r2SCAN run on In3GaP2Sb2 in C2, +3% biaxial strain in the (100) plane finished: lowest optical phonon at the zone centre (negative if imaginary) = 56.50 cm⁻¹
HSE06@PBE run on tetragonal MgF2, [001]–[110] shear strain: +1.5% finished: calculated smallest direct gap = 9.341 eV [experiment: unstrained MgF2 (P42/mnm): band gap 12.0 eV]
PBEsol+D3(BJ) run on NaBaAs in F-43m, No. 216 finished: mean electron mass = 0.21 electron masses
LDA run on PdGaSn in F-43m, No. 216 finished: volume = 19.5 Å³ per atom